Calculated properties

* amorphous AlOF, reaction AlBr* + F* + HBr(g) → AlBr2* + HF(g) at a top Al atom (originally bonded to 4 F and 2 O), restructured surface, 1.39 nm² supercell: HSE06-D3(BJ)//r2SCAN+rVV10 (remark: not checked against measurements; a state may be metastable; one site of one small amorphous model) ΔE_uptake of the ligand 0.30 eV